Calculated properties

Crystal	Symmetry	Case	Method	Result
eriochalcite (H4CuO2Cl2)	-	-	r2SCAN+D3(BJ)	longest Cl–neighbour distance in the first coordination sphere 2.288 Å
gold trichloride	P2_1/c, no. 14	at a pressure of 2 GPa	r2SCAN+D3(BJ)	longest Cl–neighbour distance in the first coordination sphere 2.346 Å; ΔV/V -10.21 %
C5H14ClN3	P2_1/c, no. 14	at a pressure of 8 GPa	HSE06+D3	longest Cl–neighbour distance in the first coordination sphere 2.191 Å; ΔV/V -24.05 %
Na4GaCl5	C2/m, no. 12	+1% isotropic strain within the (001) plane	HSE06 hybrid DFT	longest Cl–neighbour distance in the first coordination sphere 3.015 Å; out-of-plane strain ε⊥ for the (001) orientation -0.744 %